magnesium cadmium mercury selenide (MgCdHg2Se4) (Pmm2) was studied in HSE, where its ΔEf equals -0.69 eV per atom.
the La-Cu-Au compound LaCuAu2 (Cmcm) was studied in GGA-PBEsol, where its ΔEf equals -0.47 eV per atom.
SnSeS (I2_12_12_1) (1 + 1 superlattice) was studied in TASK (remark: doubtful), where its direction-averaged hole mass mh (harmonic mean) equals 0.832 m₀.
tungsten boride (WB2) (R-3m) was studied in r²SCAN, where its N(E) within ~0.4 eV of EF equals 0.266 states/eV per atom.